First-principles data

With r2SCAN ΔSCF on r2SCAN+rVV10 geometries, we obtain for a surface Al atom (bonded to 3 O, and to Si of the adsorbate; 0.5 Å above the adsorbate-free surface's top heavy atom) beside intact adsorbed SiH2 on bare α-Al2O3(0001) (coverage 0.73 per nm²) (remark: its lab check passed, but had no case like this; at best metastable, as a reacted form is lower) a XPS chemical shift of Al 2p3/2 from the substrate component of -0.42 eV, an initial-state contribution to the substrate-referenced aluminum 2p3/2 binding-energy shift of -0.37 eV and a final-state component of the Al 2p3/2 CLS (referenced to the substrate line) of -0.05 eV.